Computed values

LC-ωPBE-D3(BJ)/SMD//B3LYP-D4 run on aqueous oxidation of the Si-Si bond of Si(OH)3-SiH3 (a cluster model of silicon) by H2O2 with H3O⁺, microsolvated by 3 additional waters, 1 M etchant with its components preassociated, oxidation via a stepwise route (remark: this method missed its lab check) finished: Gibbs energy change ΔG for forming the prereaction complex from the separated reactants at 25 °C = 17.1 kJ/mol, Gibbs free energy of the first transition state (Si-O bond formation and 2 H transfers) relative to the separated reactants at 25 °C = 65.3 kJ/mol, Gibbs free energy change for forming the intermediate adduct from the separated reactants at 25 °C = 62.0 kJ/mol, G_rel of TS2 (Si–O formation, Si–Si and O–O scission, 2 × H transfer, 25 °C, zero at isolated reactants) = 107.2 kJ/mol, Gibbs free energy change from the separated reactants to the product complex at 25 °C = -533.3 kJ/mol
DFT-r2SCAN run on amorphous InGaZnO4, O atom (of a hydroxyl; neighbours Ga at 1.88 Å (which has 4 O), Zn at 2.10 Å (5 O), Zn at 2.23 Å (5 O); H at 0.973 Å; 0.97 Å from the defect) at interstitial H (charge +1; as a hydroxyl; nearest metals Ga at 2.4 Å, Zn at 2.5 Å, Zn at 2.7 Å, Zn at 2.8 Å and Ga at 2.9 Å) (remark: such values missed their lab check; a learned potential made the glass; includes a lasting rearrangement of the glass) finished: ¹⁷O C_Q = -6.13 MHz, η (EFG) = 0.83
HSE06 ΔSCF on r2SCAN geometries run on germanium (Ge), substitutional N dopant next to a substitutional C dopant, at the measured lattice, charge -3, atom: C with 1 N at 1.24 Å and 2 Ge at 2.05 to 2.10 Å, part of the defect (remark: such values missed their lab check; one k-point can split like atoms by about 0.3 eV) finished: C 1s binding energy minus that of carbon substituting for germanium in charge state 0 = 0.18 eV
r2SCAN+rVV10 run on clean TiSi2(001) with the C54 structure, 3-hexyne adsorbed, 1.57 nm² of surface per supercell (remark: the adsorbed molecule has a nearly broken bond; the slab has a lower form) finished: nearest-neighbour distance from the molecule's C to surface Si = 1.88 Å, nearest-neighbour distance from the molecule's C to surface Ti = 2.17 Å, adsorption-induced strain of the molecule's most stretched C–C bond = 22 %, adsorbate net charge from Bader analysis = -2.09 e